According to LAK ΔSCF on r²SCAN geometries, an In atom (with a share of the trapped electrons; neighbours O at 2.16, 2.17, 2.26 and 2.28 Å; nearest metal In at 2.93 Å; 3.53 Å from the defect) at interstitial H (charge -1; as a hydroxyl; nearest metals In at 2.6 Å, In at 2.7 Å, In at 3.0 Å, In at 3.2 Å and In at 3.2 Å) in amorphous In2O3 (a-In2O3) (remark: not checked against measurements; a learned potential made the glass; it may ionize in a larger cell; metals trap two of the electrons, and in HSE06 such forms are almost never as stable as charge +1; includes a lasting rearrangement of the glass; without the cell's charged background, about 0.2 eV higher per unit of positive charge) has an In 3d chemical shift in binding energy, referenced to the average of all In sites in the defect-free film of -0.26 eV.

At the r2SCAN level, an H atom (neighbours Ga at 1.78 Å (which has 5 O); nearest O at 2.40 and 2.46 Å) with the most spin in its sphere at interstitial H (charge 0; as H on metal; nearest metals Ga at 1.8 Å, Ga at 2.5 Å, Zn at 2.7 Å, Zn at 3.1 Å and Zn at 3.3 Å) in amorphous phase of In-Ga-Zn-O with 1:3:6 cation stoichiometry (remark: a learned potential made the glass; this form is never the stable one in HSE06) shows a l = 0 component of the spin population in the atom's PAW augmentation sphere of 0.236 electrons.

At the LDA level, Al0.83Sc0.17N (wurtzite), Lu content 12.5% of cation sites (σ = 0, monodomain, single SQS configuration, Al34Sc8Lu6N48) (remark: the same calculation in r2SCAN+rVV10 missed its lab check) shows a d33 piezoelectric coefficient of 22.9 pm/V, a d31 piezoelectric coefficient of -8.5 pm/V, a d15 piezoelectric coefficient of -2.9 pm/V and an effective thin-film piezoelectric constant d33,f, clamped in plane, along c of 11.96 pm/V.

At the HSE06 on r²SCAN+rVV10 geometries level, sphalerite-structure Al0.83Sc0.17N:Y (4.17 at.% of cations) (σ = 0, single SQS configuration, Al38Sc8Y2N48) (remark: not checked against measurements) shows an energy above the wurtzite phase of 87.5 meV per formula unit.

According to HSE06, ε-cobalt monosilicide (remark: not checked against measurements; this method has a lower state, which isn't used) has an AFS (sum of spin-up and spin-down) of 0.949 Å⁻², an average carrier speed at the Fermi level of 2.21 ×10⁵ m/s and an electronic density of states at the Fermi energy, N(EF) of 0.0431 states/(eV atom).

According to HSE06 on r²SCAN geometries, an O atom (bonded to 2 Ga and 1 Zn at 1.91 to 1.92 Å) in amorphous phase of In-Ga-Zn-O with 1:2:1 cation stoichiometry (sample 1, generated by quenching, no defect introduced) (remark: such values missed their lab check; a learned potential made the glass) has a ¹⁷O quadrupole coupling C_Q (eQV_zz/h) of 3.13 MHz.

According to optB88-vdW//rev-vdW-DF2, the reaction CHNH* → HCN* + H* on N/Ti-terminated TiN(100) (remark: the same calculation in rev-vdW-DF2 missed its lab check) has a forward activation barrier from the adsorbed reactant of 1.61 eV.

At the scalar-relativistic ωB97M-V level, an isolated system of one neutral phosphorus atom and one neutral zinc atom (lowest state found, referenced to the free atoms) (remark: not checked against measurements) shows a pair potential V(r) at r = 1.8 Å of 1.295 eV, a pair potential V(r) at r = 2 Å of 0.195 eV and a pair potential V(r) at r = 2.2 Å of -0.181 eV.

According to PBE0-D3(BJ)/SMD//B3LYP-D4, the aqueous cleavage of the Si-O bond of Si(NH2)2(OH)-OSiH3 (a cluster model of silicon oxynitride) by HF with H3O⁺ (3 further explicit waters, etchant at 1 mol/L, its parts already together, an alternative to the lowest path found, associative path) (remark: this method missed its lab check; rough, as a constrained structure stands in for a saddle) has a Gibbs free energy barrier at 25 °C (largest rise from the reactants or any preceding minimum) of 46.0 kJ/mol.

At the r²SCAN-D4//ωB97X-D3(BJ) level, gaseous AuF (name: gold monofluoride) (remark: not checked against measurements; includes a large, rough spin-orbit shift) shows a vertical ionization potential of 10.97 eV and an adiabatic ionization potential of 10.89 eV.

According to r2SCAN, the Al vacancy on Al/Y-terminated D019 Al3Y(10-10) (bulk-terminated, minimum-surface-energy termination) (remark: not checked against measurements; a lower path may exist) has a magnitude of the imaginary phonon frequency at the diffusion saddle point, across [001] of 4.6 THz.

According to binary-encounter-Bethe (BEB) theory on Hartree-Fock orbitals with an ωB97M-V threshold, gaseous Fe(CO)2(NO) (name: dicarbonyl(nitrosyl)iron) (remark: not checked against measurements; its ionization threshold is unsure; Hartree-Fock's electronic state may differ from DFT's; spin-contaminated) has an electron-impact total ionization cross section (TICS) at 8 eV of 0.0320 Å², an electron-impact total ionization cross section (TICS) at 10 eV of 0.223 Å², an electron-impact total ionization cross section (TICS) at 12 eV of 0.537 Å², an electron-impact total ionization cross section (TICS) at 15 eV of 1.09 Å², an electron-impact total ionization cross section (TICS) at 20 eV of 2.37 Å² and an electron-impact total ionization cross section (TICS) at 30 eV of 5.46 Å².

At the ωB97M-V//ωB97X-D3(BJ) level, the gas-phase ion-pair formation e⁻ + SOF4 → SOF3⁺ + F⁻ + e⁻ (remark: not checked against measurements) shows a thermodynamic threshold (T = 0 K) of 9.03 eV.

At the PBE0-D3(BJ)/SMD//B3LYP-D4 level, the aqueous cleavage of the Si-N bond of Si(NH2)2F-NHSiH3 (a cluster model of silicon nitride) by HF with H3PO4 (3 further explicit waters, etchant at 1 mol/L, its parts already together, associative path) (remark: this method missed its lab check) shows a Gibbs free energy change at 25 °C from the separated reactants to transition state 4 (in which 2 H transfers occur) of -66.2 kJ/mol, a free energy of the adduct INT4 relative to the isolated reactants at 25 °C of -114.3 kJ/mol, a free energy of TS5 (Si-N bond breaking) at 25 °C with respect to the separated reactants of -74.6 kJ/mol and a relative Gibbs energy of the post-reaction complex (25 °C, separated reactants as zero) of -102.5 kJ/mol.

According to RPBE at r²SCAN's lattice, the Si_C-F_i associate in 4H-silicon carbide (4H polytype, charge +1, Cs symmetry, local vibrational mode: the highest of 2, in a phonon gap) (remark: its lab check passed, but had no case like this) has a harmonic vibrational frequency of 697 cm^-1.

At the PBEsol level, Li/Ga co-substituted wurtzite ZnO with cation-site fractions of 25% Li and 25% Ga (σ = 0, single SQS configuration, Zn24Li12Ga12O48) (remark: not checked against measurements) shows a clamped static relative permittivity perpendicular to the c axis of 9.61 and a static dielectric tensor component ε33 at fixed strain of 10.26.

According to r²SCAN+rVV10//rev-vdW-DF2, the reaction CHCHCHCHC* → CHCHCHC* + CH* on Al/Rh-terminated RhAl(110) (remark: the same calculation in rev-vdW-DF2 missed its lab check) has a forward activation barrier from the adsorbed reactant of 1.57 eV.

According to r²SCAN+rVV10, the reaction Mo(CO)6 → Mo(CO)5* + CO* at a full inhibitor layer of 2,2,6,6-tetramethyl-3,5-heptanedione (enol) (bound by Hthd → C11H19O2* + ½ H2; 1.3 per nm²) on bare Mo(110) surface (surface cell area 1.54 nm²) (remark: not checked against measurements; from a constrained structure, not a true saddle; the top may be a constrained point on the way into the layer) has a ΔETS (vs. separated reactants) of -0.41 eV and a transition-state destabilization by the inhibitor (positive if raised), inhibited minus uninhibited surface at their respective best sites of 4.90 eV.

According to PBEsol on HSE06 geometries, the Sn_Zn-Va_Zn associate in wurtzite zinc oxide (charge +1, spin 1/2, about C1 symmetry, nucleus: Zn with 4 O at 1.97 to 1.98 Å, 3.55 Å from the atom with the most spin) has an eQV_zz/h (⁶⁷Zn) of -0.70 MHz and an integrated spin magnetization in the atom's Voronoi volume of 0.003 electrons.

According to HSE06-D3(BJ)//r²SCAN+rVV10, the reaction Hf* + pyridine(g) → Hf(py)* (py = pyridine) at a top Hf atom (originally bonded to already come out onto the surface, 6.3 Å from its site, and has 6 F) on fluorinated monoclinic HfO2(-111), with 18.3 F per nm² (in a rebuilt form of the surface, 1.31 nm² cell) (remark: not checked against measurements; the surface has many rebuilt forms, and lower ones may exist; the surface is metastable, as it has a lower form) has a reaction energy ΔE for taking up the ligand of -1.75 eV.

At the r²SCAN+rVV10 level, the reaction [C6H6N]* + MoCl5 → Cl* + [C6H6N]MoCl4* at a full inhibitor layer of aniline (bound by aniline + OH* → C6H6N* + H2O; 2.3 per nm²) on hydroxylated monoclinic ZrO2(-111) facet bearing 4.5 bridging OH groups per square nanometer (surface cell area 1.33 nm²) (remark: not checked against measurements; in the adsorbed product the ligand only bridges to the surface) shows a reaction energy from the separated reactants to the adsorbed products of -1.91 eV.

According to PBE0-D3(BJ), gaseous Rh(C5Me5)(cod) (cod: 1,5-cyclooctadiene) has a d_min(Rh-C), central atom to ligand of 2.095 Å, a max. Rh-C bond length (central atom to ligand) of 2.269 Å, an intrinsic atomic orbital charge on the central Rh of 0.72 e and a q_Bader(Rh), central atom of 0.48 e.

At the HSE06 on r²SCAN geometries level, an O atom (bonded to 2 In and 2 Zn at 1.95 to 2.40 Å) in amorphous phase of In-Ga-Zn-O with 1:1:4 cation stoichiometry (sample 3, generated by quenching, no defect introduced) (remark: such values missed their lab check; a learned potential made the glass) shows a ¹⁷O quadrupole coupling C_Q (eQV_zz/h) of -3.40 MHz.

According to B2GP-PLYP-D3(BJ)//ωB97X-D3(BJ), dissociative electron attachment to gas-phase C2F5CN yielding CF3CFCN⁻ + F (parent molecule: pentafluoropropionitrile) (remark: not checked against measurements) has a thermodynamic threshold (T = 0 K) of 1.82 eV.

At the r2SCAN level, an O atom (neighbours Zn at 1.88 Å (which has 4 O), Zn at 1.90 Å (4 O), Zn at 1.95 Å (4 O); 2.34 Å from the defect) at interstitial H (charge -1; as H on metal; nearest metals Ga at 1.6 Å, Zn at 2.0 Å, In at 2.7 Å, Zn at 3.0 Å and Zn at 3.3 Å) in amorphous In-Ga-Zn oxide (In:Ga:Zn = 4:2:3) (remark: not checked against measurements; a learned potential made the glass; usually not the lowest form at this charge; without the cell's charged background, about 0.2 eV higher per unit of positive charge; with the core hole its sign may differ) shows an initial-state ΔBE(O 1s) vs. the O mean in the defect-free film of -0.08 eV and a ΔEB(O 1s, initial state) with respect to the same site in the defect-free cell of -1.49 eV.

At the ωB97M-V/SMD//B3LYP-D4 level, the first transition state for cleavage of the Si–O bond in the SiO2 cluster model Si(OSiH3)3-OSiH3 by HF2⁻ in aqueous solution (3 further explicit waters, etchant at 1 mol/L, associative path; at this point: Si-F forms) shows a Si-O Wiberg bond order (bond to the leaving group) of 0.70, an IAO charge on the central Si atom of 1.90 e, an IAO charge on the leaving O of -1.01 e and a WBI of the forming Si–F bond of 0.20.

At the r2SCAN level, an In atom (neighbours O at 2.06, 2.07, 2.08, 2.17 and 2.23 Å; nearest metal Ga at 3.05 Å; 2.83 Å from the defect) at an O vacancy holding two H (charge +1; as two H on metals; the missing O was bonded to 1 In and 3 Zn; nearest metals Zn at 1.8 Å, Zn at 2.1 Å, In at 2.1 Å, Zn at 2.6 Å and Zn at 3.5 Å) in amorphous phase of In-Ga-Zn-O with 1:1:2 cation stoichiometry (remark: a learned potential made the glass; this form is never the stable one in HSE06) shows a l = 0 component of the spin population in the atom's PAW augmentation sphere of -0.001 electrons, a p-orbital spin population in the atom's PAW sphere of -0.001 electrons and a d-projected spin population within the atomic PAW sphere of 0.000 electrons.

At the r2SCAN level, an extra Al atom in hydrogenated amorphous silicon nitride (SiN:H) with 20% H (charge +1, Fermi level at mid-gap, mean over cells' lowest sites) (remark: not checked against measurements; the glass is a bond-switching model; the guest binds to a flaw of the glass in some cells) shows an E_sol (ref. bulk Al) of -0.74 eV and a solution energy relative to a free Al atom of -4.32 eV.

At the harmonic transition-state theory on optB88-vdW//rev-vdW-DF2 level, SiH3OC(CH3)(CHC(CH3)(O))(ads) → SiH2OC(CH3)(CHC(CH3)(O))(ads) + H(ads) on Rh(111) (remark: the same calculation in rev-vdW-DF2 missed its lab check on barriers; a lower, chelated state may have been missed; the path may rise further; the barrier may be far too high, as the path may not begin at the reactant's lowest pose; it probably has a faster way to split; only an estimate, as no saddle converged; a reactant or product has no intact minimum; further bonds break past the saddle) shows a base-10 logarithm of the forward reaction rate constant in s⁻¹ at 200 °C of 3.9, a base-10 logarithm of the forward reaction rate constant in s⁻¹ at 300 °C of 5.7 and a base-10 logarithm of the forward reaction rate constant in s⁻¹ at 400 °C of 6.9.

According to PBEsol, the O_N defect in WC-type tantalum nitride (remark: not checked against measurements) has a minimum principal component of the elastic dipole tensor (positive = expansive) of -0.3 eV, an intermediate eigenvalue of the elastic dipole tensor (positive for lattice expansion) of -0.3 eV and a largest eigenvalue of the defect force-dipole tensor (positive when the defect expands the lattice) of 2.8 eV.

According to ωB97X-D3(BJ), the transition state for gas-phase oxidative addition of HCl to Pt(CH3)2(CO) to give PtH(CH3)2Cl(CO) (on the singlet potential energy surface) has a Cl···H separation in the bond undergoing cleavage of 1.79 Å, a Cl-H Mayer bond order (breaking bond) of 0.31, a Pt-Cl distance (forming bond) of 2.43 Å, a Mayer bond order of the forming Pt-Cl bond of 0.56, a Pt-H distance (forming bond) of 1.57 Å and a Mayer bond order of the forming Pt-H bond of 0.71.

According to LDA, anatase TiO2 co-doped with 1 Al substituting for Ti and 1 interstitial Li per 16 formula units (stress-free C2 structure, lowest-energy arrangement identified, parent anatase axes, a ≤ b) (remark: the same calculation in PBEsol on the r2SCAN+rVV10 structure missed its lab check) has an electronic contribution to the permittivity along a of 6.58, a high-frequency dielectric constant along b of 6.58 and an optical dielectric constant along the c axis of 6.02.